First-principles data

Within PBEsol, the (100) surface of SrRh2Al2 in P4/nmm (4.3 Å film) is found to have a surface energy of 1.22 J m-2.
Within vdW-DF3-opt2, a Ga₂Zn₂Y(100) slab in I4/mmm (6.1 Å film) (remark: doubtful: it includes the strain energy of another functional's geometry) is found to have a surface energy of 1.20 J m-2.
The (11-20) surface of Sc2In2S in R-3m (5.2 Å film) was studied in r2SCAN, where its surface energy equals 0.93 J m-2.
The (110) surface of Au5Ag4Al in P4/mmm (8.3 Å film) was studied in PBEsol, where its surface energy equals 1.12 J m-2.
Within PBEsol, the (0001) surface of Pd2SnSe3 in P-3m1 (15.0 Å film) is found to have a surface energy of 0.37 J m-2.
an ordered Cd₀.₂Hg₀.₈Se₀.₂Te₀.₈(010) slab in Imm2 (4.6 Å film) was studied in TM (remark: doubtful: it includes the strain energy of another functional's geometry), where its surface energy equals 0.18 J m-2.
an Ag₅Pd(100) slab in Cmmm (4.0 Å film) was studied in PET-OMat-S (machine-learned potential), where its surface energy equals 0.93 J m-2.
Within WC, a Cd₆S₅Te(100) slab in C2 (18.9 Å film) (remark: doubtful: it includes the strain energy of another functional's geometry) is found to have a surface energy of 0.47 J m-2.
a FeMnAs(101̄0) slab in P6̄2m (5.4 Å film) was studied in r²SCAN+rVV10 (remark: doubtful: it includes the strain energy of another functional's geometry), where its surface energy equals 1.62 J m-2.
a BiLa₆Se₅(010) slab in C2/m (6.5 Å film) was studied in LDA (remark: doubtful: it includes the strain energy of another functional's geometry), where its surface energy equals 1.02 J m-2.
Within PET-OMat-S (machine-learned potential), a Pb₄MgS₂Se₃(112̄0) slab in R3m (4.2 Å film) (remark: doubtful: the cells may differ in a second way, such as a distortion that only some of them made, so their differences needn't come from the stated change) is found to have a surface energy of 0.16 J m-2.
Within WC, an In₂ZnPd₈(110) slab in C2/m (3.9 Å film) (remark: doubtful: it includes the strain energy of another functional's geometry) is found to have a surface energy of 1.80 J m-2.
a BiPd₈Pt₂(100) slab in C2/m (13.8 Å film) was studied in PBEsol, where its surface energy equals 2.24 J m-2.
an InWO₄(010) slab in Cmmm (14.1 Å film) was studied in HSE06 (remark: doubtful: it includes the strain energy of another functional's geometry), where its surface energy equals 0.78 J m-2.
The (110) surface of SrCaSi in F-43m (5.2 Å film) was studied in HSE06, where its surface energy equals 0.59 J m-2.
Within SevenNet-0 (machine-learned potential), a Pd₂Sc₃(110) slab in P4/mmm (4.6 Å film) is found to have a surface energy of 1.04 J m-2.
a CdPb₃S₄(100) slab in Imm2 (4.1 Å film) was studied in HSE06, where its surface energy equals 0.13 J m-2.
Within HSE06, the (100) surface of Na5BrI4 in I4/mmm (9.0 Å film) is found to have a surface energy of 0.19 J m-2.
The (110) surface of Y3Ru2Zn in P4/mmm (7.2 Å film) was studied in HSE06 (remark: doubtful: it includes the strain energy of another functional's geometry), where its surface energy equals 1.51 J m-2.
a Ni₂YMgSi₂(101̄0) slab in P3̄m1 (7.0 Å film) was studied in vdW-DF-cx (remark: doubtful: it includes the strain energy of another functional's geometry), where its surface energy equals 2.36 J m-2.
a Zn₅Ni₂La(010) slab in Immm (10.8 Å film) was studied in mBEEF (remark: doubtful: it includes the strain energy of another functional's geometry), where its surface energy equals 1.12 J m-2.
a Ga₄IrCa(001) slab in Pmma (6.9 Å film) was studied in optB88-vdW (remark: doubtful: it includes the strain energy of another functional's geometry), where its surface energy equals 1.05 J m-2.
Within PET-OMAD-S (machine-learned potential), an Al₂AuPtCa(100) slab in P4/nmm (4.3 Å film) is found to have a surface energy of 0.99 J m-2.
Within PET-OMAD-S (machine-learned potential), an InCu₂SeS₂(010) slab in Cc (11.6 Å film) is found to have a surface energy of 0.49 J m-2.